Simulation summary

## Zn2SiO4 glass, reaction Zn-O + H2O → Zn-OH + H-O of one molecule with one Zn-O bond, at one 1.93 Å bond picked for a low transition state, with the attacked Zn bonded to 4 O, and the leaving O to 1 Si and 2 Zn at angles of 107° and 117° to the bond, in the product
r2SCAN+rVV10 results
remark: a learned potential made the glass; other bonds change too; the attacked bond doesn't fully break
QTAIM charge of the attacked Zn center: 1.34 e
Bader charge of the leaving oxygen: -1.46 e
atoms-in-molecules (AIM) net charge of the molecule's oxygen: -1.28 e
net Bader charge on the transferring H: 0.66 e

## InGaZnO4 glass, reaction Zn-O + H2O → Zn-OH + H-O of one molecule with one Zn-O bond, at one 1.89 Å bond picked as typical, with the attacked Zn bonded to 4 O, and the leaving O to 2 Ga and 1 Zn at angles of 114° and 128° to the bond, with the molecule beside it, before it reacts
r2SCAN+rVV10 results
remark: a learned potential made the glass; other bonds change too
QTAIM charge of the attacked Zn center: 1.29 e
Bader charge of the leaving oxygen: -1.30 e
atoms-in-molecules (AIM) net charge of the molecule's oxygen: -1.36 e
net Bader charge on the transferring H: 0.66 e